NiHg4 (Im-3m): calculated and measured properties

Lattice constant a: lab: 6.016 Å (bcc); 6.01 Å (cI10) | calculated: PBEsol 6.033 Å; r²SCAN 6.076 Å
Formation energy: lab: -2.4 kcal/mol, or -0.0208 eV/atom (formation enthalpy) | calculated: PET-OMat-S (machine-learned potential) 0.027 eV/atom; r2SCAN+rVV10 -0.014 eV/atom; r²SCAN -0.01 eV/atom